Sc2As in #189 / PBEsol / volume 19.3 Å³ per atom